First-principles data

| compound | case | functional | remark | result |
|---|---|---|---|---|
| neutral Mg atom interacting with a neutral Os atom in vacuum | lowest-energy state found, classical scattering from the repulsive branch, Mg incident on Os at rest, as a function of laboratory energy | scalar-relativistic r²SCAN | not checked against measurements | nuclear stopping power per unit atomic number density at 113 eV 85.3 eV Å²; nuclear stopping power per unit atomic number density at 338 eV 155 eV Å²; nuclear stopping power per unit atomic number density at 1128 eV 267 eV Å²; nuclear stopping power per unit atomic number density at 3383 eV 403 eV Å² |
| neutral Br atom interacting with a neutral Cd atom in vacuum | lowest-energy state found, classical scattering from the repulsive branch, Br incident on Cd at rest, as a function of laboratory energy | scalar-relativistic r²SCAN | not checked against measurements | nuclear stopping power per unit atomic number density at 171 eV 392 eV Å²; nuclear stopping power per unit atomic number density at 513 eV 754 eV Å²; nuclear stopping power per unit atomic number density at 1711 eV 1420 eV Å²; nuclear stopping power per unit atomic number density at 5132 eV 2210 eV Å² |